Crystal; Case; Theory; Remark; Distance between the carbon solute and its closest nickel neighbor [angstrom]; Distance between the carbon solute and its closest aluminum neighbor [angstrom]; net atomic charge of the C solute (Bader) [e]; C solute Voronoi volume [Å3]
interstitial C at the coincidence interface of NiAl(110) with N-terminated wurtzite AlN(000-1); most stable site, one solute atom per 0.93 nm², matched at 8:11 surface cells, rotated by 12.4°, AlN strained by 3.7% and -2.7%; r2SCAN; an idealized interface, with no sites tried inside the AlN; 1.83; 2.09; -1.19; 10.2